Calculated properties

compound	case	method	remark	result
orthorhombic (Pca2_1) Hf0.5Zr0.5O2(001) ferroelectric capacitor with O-terminated RuO2(100) electrodes at zero bias	8 cation planes thick, ordered alloy, rutile RuO2 strained to fit the film, abrupt single-domain model, polarization counted from cubic fluorite, with 1/2 O added and 1/2 H added for each outermost cation at its top interface	TASK on r2SCAN+rVV10 geometries	not checked against measurements; sensitive to spin	difference between the polarities in the two interfaces' mean electron barrier (polarized up minus down) 0.86 eV
clean Si0.5Ge0.5(100)-p(2×2) with buckled dimers	surface Si atom (bonded to 2 Si and Ge, and to Cl and Ti of the adsorbate; 0.7 Å below the adsorbate-free surface's top heavy atom) beside reacted TiCl4 (split into Cl3Ti (on Ge and Si) and Cl (on Si)), coverage = 0.82/nm2	HSE06 ΔSCF on r2SCAN+rVV10 geometries	its lab check passed, but had no case like this; one random arrangement of the alloy; other products may be lower	core-level Si 2p3/2 binding energy (from the vacuum level of the adsorbate-free surface, calibrated to one measured line) 105.11 eV; core-level Si 2p3/2 binding-energy shift (relative to the substrate's own line) 0.89 eV